Simulation summary

hybrid DFT (HSE06) run on Co3Si (space group P63/mmc, no. 194), vanadium at the cobalt position, substituted fraction x = 1/18 finished: density of states within about 0.4 eV of the Fermi level = 0.464 states/eV per atom
DFT-PBEsol run on CeP4Rh4Y3 (space group C2, no. 5) finished: density of states within about 0.4 eV of the Fermi level = 0.925 states/eV per atom, energy of mixing from YRhP and CeRhP in the I41md structure = 0.364 meV/atom
DFT-PBEsol run on Al2C3N3Zr8 (space group P-3m1, no. 164), neutral carbon on the nitrogen site (site 1 of 2), periodic cell with 48 atoms finished: density of states within about 0.4 eV of the Fermi level = 0.277 states/eV per atom
DFT-PBEsol run on CaNb2Ru3 (space group P4/mmm, no. 123), manganese at the ruthenium position (14-fold site), substituted fraction x = 1/12 finished: density of states within about 0.4 eV of the Fermi level = 0.541 states/eV per atom
DFT-PBEsol run on Al9MoNbTa (space group Cm, no. 8), neutral vacant aluminum site (next to 8 Al, 3 Mo and 1 Ta), periodic cell with 36 atoms finished: density of states within about 0.4 eV of the Fermi level = 0.245 states/eV per atom, net spin moment of the cell = 0.000 μB, largest spin moment on one atom = 0.000 μB
HISS run on BaSr3Pd (space group I4mm) finished: density of states within about 0.4 eV of the Fermi level = 0.651 states/eV per atom
r2SCAN+D3(BJ)-ATM run on La4Te7 (space group Cmm2, no. 35) finished: density of states within about 0.4 eV of the Fermi level = 0.148 states/eV per atom
r2SCAN+rVV10 run on NaLi3PtO4 (space group Cm) (remark: doubtful: a missing or small moment may come from starting with too little spin, or none) finished: density of states within about 0.4 eV of the Fermi level = 0.676 states/eV per atom
DFT (LDA) run on 1T-tantalum disulfide (space group P-3m1, no. 164) finished: density of states within about 0.4 eV of the Fermi level = 0.472 states/eV per atom
WC run on AgAuCuZn4 (space group P2/m, no. 10) finished: density of states within about 0.4 eV of the Fermi level = 0.251 states/eV per atom
DFT (r2SCAN) run on Ta4SnC2As (space group P-6m2), neutral Ta interstitial, 32-atom cell finished: density of states within about 0.4 eV of the Fermi level = 0.343 states/eV per atom
SCAN run on NbS5Te3W3 (space group P3m1, no. 156), neutral vacant tellurium site (site 3 of 3), periodic cell with 36 atoms finished: density of states within about 0.4 eV of the Fermi level = 0.173 states/eV per atom